GGA-PBEsol gives Nb2Cr3Co (No. 166) a D(E) averaged from about 0.2 eV below to about 0.2 eV above EF of 1.561 states/eV per atom, a Hill shear modulus of 74.82 GPa, a Young's modulus (Voigt–Reuss–Hill average) of 203.8 GPa, a C11 of 347.1 GPa, a C12 of 218.8 GPa and a C13 of 170.3 GPa. GGA-PBEsol gives TiCu2 (No. 191) a D(E) averaged from about 0.2 eV below to about 0.2 eV above EF of 0.701 states/eV per atom, an average electron speed at the Fermi level of 4.083 10⁵ m/s, a Hill shear modulus of 65.28 GPa, a Young's modulus (Voigt–Reuss–Hill average) of 171.6 GPa, a C11 of 280.8 GPa and a C12 of 120.6 GPa. r²SCAN predicts that Ag4Al (No. 71) (10 GPa) has a D(E) averaged from about 0.2 eV below to about 0.2 eV above EF of 0.221 states/eV per atom. HSE predicts that NbWAl (I4mm) has a D(E) averaged from about 0.2 eV below to about 0.2 eV above EF of 0.268 states/eV per atom and an average electron speed at the Fermi level of 5.186 10⁵ m/s. HSE03 predicts that Pd3S2 (No. 155) has a D(E) averaged from about 0.2 eV below to about 0.2 eV above EF of 0.313 states/eV per atom. SOGGA11 predicts that NiAlP (F-43m) has a D(E) averaged from about 0.2 eV below to about 0.2 eV above EF of 0.212 states/eV per atom, an average electron speed at the Fermi level of 4.771 10⁵ m/s, a Hill shear modulus of 29.77 GPa, a Young's modulus (Voigt–Reuss–Hill average) of 82.32 GPa, a C11 of 135.9 GPa and a C12 of 107.2 GPa. GGA-PBEsol predicts that BaNiPF (No. 129) (-1.6% (001) biaxial strain) has a D(E) averaged from about 0.2 eV below to about 0.2 eV above EF of 0.428 states/eV per atom, a strain energy of 3.647 meV atom⁻¹ and a mean biaxial stress (tension positive) of -1.998 GPa. optB86b-vdW gives MgZr2Sn (No. 123) a D(E) averaged from about 0.2 eV below to about 0.2 eV above EF of 0.810 states/eV per atom and an average electron speed at the Fermi level of 4.132 10⁵ m/s. HSE12s+SOC predicts that ZrNiZnAl (No. 164) (cell parameters taken from ZrNiAuAl) has a D(E) averaged from about 0.2 eV below to about 0.2 eV above EF of 0.428 states/eV per atom. HSE predicts that Ca2CuO3 (dicalcium cuprate) (No. 71) has a D(E) averaged from about 0.2 eV below to about 0.2 eV above EF of 0.087 states/eV per atom. r²SCAN gives Sr2NiCu (R3m) (on the lattice of Sr2AuCu) a D(E) averaged from about 0.2 eV below to about 0.2 eV above EF of 0.737 states/eV per atom, a Drude ħω_p (rms average over x, y and z) of 3.715 eV, an intraband plasma frequency ωp (E ∥ ab) of 3.827 eV, a direction-averaged ρλ of 17.93 10⁻¹⁶ Ω m² and a ρ0λ within the basal plane of 16.05 10⁻¹⁶ Ω m². SCAN gives Mn2OsSn (No. 216) a D(E) averaged from about 0.2 eV below to about 0.2 eV above EF of 0.385 states/eV per atom, an average electron speed at the Fermi level of 3.971 10⁵ m/s, a spin polarization around the Fermi energy of 12.54 % and a highest spin magnetic moment among all atomic sites of 3.983 μ_B.